DFT results

| crystal | space group | functional | permittivity at 633 nm (ε1) | permittivity at 633 nm (ε2) |
|---|---|---|---|---|
| CaRh2Sn2 | I4/mmm | r2SCAN | -0.68 | 14 |